Computed values

## trigonal CsHgGaF6 (P312, #149)
GLLB-SC results
calculated band gap: 6.23 eV

## hexagonal NbFeAs (P-62m, #189)
SevenNet-0 (machine-learned potential) results
remark: not the ground state; without LO-TO splitting
highest zone-center phonon: 249 cm-1

## monoclinic Ir3Ag4Cu (P2/m, #10)
MS1 results
density of states within about 0.2 eV of the Fermi level: 1.052 states/eV per atom

## Sn2TiSe3Te3 (Cm)
rev-vdW-DF2 results
volume: 28.2 Å³/atom

## tetragonal FePd2Ni5 (I4/mmm, #139), at a pressure of 1.5 GPa
BEEF-vdW results
reflectance at 589 nm: 71.74 %
refractive index at 589 nm: 1.886
extinction coefficient at 589 nm: 4.285
refractive index at 193 nm: 0.900
extinction coefficient at 193 nm: 1.764

## tetragonal Li5PO (P4/mmm, #123)
r²SCAN results
electron effective mass: 0.50 m_e

## monoclinic NiGeF4 (C2/c, #15), at a pressure of 3 GPa
HSE06 results
largest spin moment on one atom: 1.789 μB

## AuPb (P63/mmc)
PET-OMat-S (machine-learned potential) results
volume: 26.6 Å³/atom